Simulation summary

Within transition-state theory on r2SCAN+rVV10, the reaction Hf(NMe2)4 → C8H23HfN4* + H* (by C-H scission; Hf(NMe2)4 = tetrakis(dimethylamido)hafnium) at a full inhibitor layer of benzotriazole (bound by benzotriazole → C6H5N3*; 2.0 per nm²) on clean W(110) (supercell area 1.48 nm², p_gas = 10 Pa) (remark: not checked against measurements; assumes that the H is carried off; with estimated vibrations) is found to have a log10 of the net rate per site in s⁻¹ at 150 °C, ignoring competing reactions of -2.1, a log10 of the net rate per site in s⁻¹ at 250 °C, ignoring competing reactions of -3.0 and a log10 of the net rate per site in s⁻¹ at 350 °C, ignoring competing reactions of -3.6.

A Ga atom (bonded to 4 O; 2.65 Å from the defect) at interstitial H (charge -1; as a hydroxyl; nearest metals Zn at 2.2 Å, In at 2.5 Å, In at 2.6 Å, Ga at 2.7 Å and Zn at 2.7 Å) in amorphous mixed oxide of indium, gallium and zinc in the atomic proportions 2:2:1 was studied in LAK on r2SCAN geometries (remark: such values missed their lab check; a learned potential made the glass; metals trap two of the electrons, and in HSE06 such forms are almost never as stable as charge +1; includes a lasting rearrangement of the glass), where its ⁷¹Ga quadrupole coupling C_Q (eQV_zz/h) equals 14.3 MHz.

SiH3N(CH3)2 adsorbed on Ni-terminated δ-Ni2Si(100) (axes b < a < c) precovered with 1.3 iPr-amd per nm² (1.57 nm² cell, iPr-amd: N,N'-diisopropylacetamidinate) was studied in RPBE//rev-vdW-DF2 (remark: the same calculation in rev-vdW-DF2 missed its lab check on clean surfaces; the surface itself rearranges; the layer rearranges into a higher form than its reference, and a lower one may exist), where its adsorbate binding energy (negative = attractive) equals -0.54 eV.

A C interstitial in beta-silicon nitride (net magnetization 1 μB (q = -1), 0 μB (q = -2), metastable geometry for q = -1) was studied in HISS (remark: other motions may carry the capture; such barriers missed their lab check, and real ones can be far lower), where its Marcus activation energy for electron capture by the defect in charge state -1 equals 0.43 eV.

The reaction Si-N + HBr → Si-Br + H-N of one molecule with one Si-N bond in amorphous Si2N2O (at one 1.72 Å bond picked for a low transition state, with the attacked Si bonded to 1 O and 3 N, and the leaving N to 3 Si at angles of 87° and 122° to the bond) was studied in r2SCAN+rVV10 (remark: a learned potential made the glass), where its zero-point contribution to the precursor-state energy (referenced to the gas-phase molecule and pristine glass) equals 0.08 eV.

the pre-reaction complex for the gas-phase abstraction reaction PtCl2(CO)2 + CH3 → PtCl(CO)2 + CH3Cl (doublet state) was studied in ωB97X-D3(BJ), where its entropy change from the isolated reactants at 298 K and 1 bar equals -125.5 J/(mol K), its internuclear distance R(Pt–C) of the additional bond between the two reactant fragments equals 2.06 Å, its bond order (Mayer) of the additional Pt···C bonding interaction between the reactants equals 0.88, its sum of Hirshfeld atomic charges Σq over the fragment from reactant 1 equals 0.08 e and its total spin population on the atoms of the first reactant equals 0.98.

A Ti atom (bonded to 6 N at 1.74 to 2.55 Å; bonded to the added N; 0.3 Å outside the electrode's outer plane) at N on O's site (2.1 Å into the amorphous HfO2 from the electrode's outer plane) in a stack of amorphous HfO2 film with TiN(001) top and bottom electrodes and 5.2 × 10¹⁴ cm⁻² of extra oxygen was studied in r2SCAN ΔSCF (remark: atoms' shifts narrowly missed their lab check; one small model of the interface; the stack has a lower, rebuilt form), where its Ti 2p3/2 XPS peak position in binding energy (EF = 0, calibrated to one measured peak) equals 455.15 eV and its Ti 2p CLS vs. the average BE in the defect-free electrode interior equals 0.09 eV.

the electron-induced heterolytic cleavage SiF2(OH) → SiF(OH)⁺ + F⁻ in the gas phase was studied in PBE0-D3(BJ)//ωB97X-D3(BJ) (remark: not checked against measurements), where its thermochemical threshold Eth(0 K) equals 11.04 eV.

Within rev-vdW-DF2, atomic O adsorbed on Rh(111) precovered with 11.9 O per nm² (1.01 nm² cell) (remark: this method missed its lab check on clean surfaces) is found to have a formation energy (reference species: H2O(g), H2(g)) of 1.53 eV and a change in adsorption energy relative to the clean surface (positive = weaker binding) of 1.32 eV.

Within ωB97M-V/C-PCM//B3LYP-D4, the aqueous reaction H2O2 + H16OSi10 (SMILES O[SiH]1[SiH]2[SiH2][SiH]3[SiH2][SiH]([SiH2]2)[SiH2][SiH]1[SiH2]3) → H2O + H16O2Si10 (SMILES O[Si]1(O)[SiH]2[SiH2][SiH]3[SiH2][SiH]([SiH2]2)[SiH2][SiH]1[SiH2]3) (non-ionized species at 1 mol·L⁻¹ in pure water, solvent not modeled explicitly) (remark: checked against only a few measurements) is found to have a ΔG at 25 °C of -430.0 kJ mol⁻¹.

An O atom (bonded to 1 Ga and 3 Zn; 3.64 Å from the defect) at an O vacancy holding two H (charge +2; as one H on metal and a hydroxyl; the missing O was bonded to 1 Ga and 2 Zn; nearest metals Ga at 2.1 Å, Zn at 2.2 Å, Zn at 2.5 Å, Zn at 3.3 Å and Ga at 3.9 Å) in InGaZnO4 (amorphous, low density, 5.53 g/cm³) was studied in r²SCAN (remark: such values missed their lab check; a learned potential made the glass), where its ¹⁷O quadrupole coupling C_Q (eQV_zz/h) equals 2.00 MHz and its asymmetry ηQ of the quadrupole coupling tensor equals 0.61.

A surface Ru atom (bonded to 9 Ru, and to O of the adsorbate; level with the adsorbate-free surface's top heavy atom; one of 2 alike) beside intact adsorbed HCHO on clean Ru(0001) (coverage 0.99 × 10¹⁴ cm⁻²) was studied in PBEsol ΔSCF on r2SCAN+rVV10 geometries, where its BE(Ru 3d5/2) relative to the Fermi edge with single-line experimental calibration equals 279.82 eV and its Ru 3d5/2 relative binding energy (substrate line set to zero) equals -0.17 eV.

zinc-blende-type GaN alloyed with Sc at a cation fraction of 41.7% (unstressed, disorder represented by a single Ga28Sc20N48 quasirandom cell) was studied in HSE06 on r2SCAN+rVV10 geometries (remark: not checked against measurements), where its E_VBM − E_VBM(wurtzite), aligned at the anions equals -0.21 eV and its CBO with respect to the wurtzite phase (anion-aligned, positive if higher than in wurtzite) equals 0.02 eV.

Within r²SCAN, an O atom (bonded to 2 In and 2 Zn; 3.26 Å from the defect) at interstitial H (charge -1; as H on metal; nearest metals Zn at 1.7 Å, In at 2.0 Å, Zn at 2.5 Å, Ga at 3.1 Å and Zn at 3.1 Å) in amorphous In-Ga-Zn oxide (In:Ga:Zn = 1:1:2) (remark: not checked against measurements; a learned potential made the glass; usually not the lowest form at this charge; without the cell's charged background, about 0.2 eV higher per unit of positive charge; with the core hole its sign may differ) is found to have an initial-state ΔBE(O 1s) vs. the O mean in the defect-free film of 0.23 eV and an O 1s binding energy shift in the initial-state approximation, relative to the same atom without the defect of 0.05 eV.

The reaction MoO2Cl2 → MoO2Cl* + Cl* at a full inhibitor layer of methanesulfonic acid (bound by MeSO3H → CH3SO3* + ½ H2; 5.9 per nm²), less one molecule per cell, on clean Mo(110) (supercell area of 1.54 nm²) was studied in r2SCAN+rVV10 (remark: its electronic state is in doubt; the inhibitors move aside, over an unknown barrier; the reference layer relaxed to a lower form), where its Bader partial charge on the reacting Cl atom in the transition-state structure equals -0.60 e.

Cu migration by the interstitial mechanism in MoC (P-6m2) was studied in RPBE on r2SCAN geometries (remark: not checked against measurements), where its activation energy for migration within the (001) plane equals 2.49 eV, its upper bound on the barrier to 3D long-range migration, Em equals 4.65 eV and its transition-state solution energy of Cu, highest saddle, vs. elemental bulk Cu equals 8.40 eV.

Within rev-vdW-DF2, AlH(iPr-amd) adsorbed on Cu(111) (iPr-amd: N,N'-diisopropylacetamidinate) (remark: this method missed its lab check) is found to have an energy of formation from Al(s), CH4(g), NH3(g) and H2(g) of 4.33 eV.

Within RPBE//rev-vdW-DF2, CH3OH adsorbed on Al-terminated Al3Ta(110) (remark: the same calculation in rev-vdW-DF2 missed its lab check) is found to have an adsorbate binding energy (negative = attractive) of -0.29 eV and a ΔE_form with CH4, H2O and H2 gases as the energy reference of 1.00 eV.

the reaction SiCl2OCH(CH2N(CH3)2)(CH3)* → dmap* + SiCl2* on Ni/Si-terminated NiSi(010) (axes b < a < c) (dmap: 1-dimethylamino-2-propoxide) was studied in RPBE//rev-vdW-DF2 (remark: the surface itself rearranges), where its activation energy (Ea) relative to the adsorbed reactant state equals 0.83 eV.

polar orthorhombic (Pca21) Hf0.5Zr0.5O2 with Cd on 6.25% of the cation sites and compensating vacancies on 3.12% of the O sites (cell relaxed to zero stress, single Hf15Zr15Cd2O62 SQS, all units switched together via the tetragonal structure) was studied in r2SCAN+rVV10, where its average anion displacement relative to the cations equals 0.502 Å and its average effective charge carried by an anion during switching equals -1.96 e.

Within RPBE//rev-vdW-DF2, the reaction HCO* → CH* + O* on Al-terminated γ-TiAl(110) (remark: not checked against measurements) is found to have an energy change of the surface reaction, each species adsorbed on its own of -2.04 eV.

Within ωB97X-D3(BJ), the transition state of the gas-phase reaction H2O + Si(CH3)(OSiH3)3 → CH4 + Si(OH)(OSiH3)3 (singlet path; second reactant: a molecular model of a methyl; surface modeled: a low-k organosilicate) is found to have a r(H–O) for the bond being broken of 1.27 Å, a MBO(H–O) for the breaking bond of 0.36, a r(Si–C) for the bond being broken of 2.13 Å, a MBO(Si–C) for the breaking bond of 0.65, a r_H–C (forming bond) of 1.33 Å and a forming-bond H-C Mayer BO of 0.46.

The reaction B-C + HF → B-F + H-C of one molecule with one B-C bond in amorphous SiBCN with 8% H (modelled as Si28B24N54C8H10) (lowest found in a search over such bonds) was studied in r2SCAN on r2SCAN+rVV10 geometries (remark: the same calculation in r2SCAN+rVV10 missed its lab check on reaction energies; the glass is a bond-switching model; this glass's gap and easiest reactions may be those of defects), where its ΔEr with respect to the isolated gas molecule and the empty glass host (exothermic if < 0) equals -2.24 eV.

Within r2SCAN-D4/SMD//B3LYP-D4, the oxidation of the Si–Ge bond in the SiGe cluster model SiH2F-GeH3 by H2O2 in aqueous solution (multistep oxidation in 1 M etchant with 3 extra explicit solvent waters) (remark: this method missed its lab check) is found to have a complexation free energy at 25 °C (reactant complex minus separated reactants) of 21.1 kJ mol⁻¹, a ΔG(separated reactants → TS1) for Si-O formation with 2 H transfers at 25 °C of 30.5 kJ mol⁻¹, a Gibbs free energy change for forming the intermediate adduct from the separated reactants at 25 °C of 32.7 kJ mol⁻¹, a Gibbs energy of the second transition state relative to the separated reactants (Ge-O forms, Si-Ge breaks, O-O breaks and 2 H transfers, 25 °C) of 32.5 kJ/mol and a ΔG(separated reactants → product complex) at 25 °C of -431.4 kJ mol⁻¹.